DFT results

Q: What does LDA on r2SCAN+rVV10 geometries give for an M-phase (P21/c) HfO2 (-111) film with 6 layers of metal ions and vacuum on both sides (no surface passivation, Sc incorporated on Hf sites of the second cation layer from the top, 2 per 44 Å² cell along with 1 oxygen vacancy) (remark: the same calculation in r2SCAN+rVV10 missed its lab check; includes a move of the O vacancy to the surface)?
A: The segregation energy from the film's middle (negative if favorable) is -0.386 eV per Sc.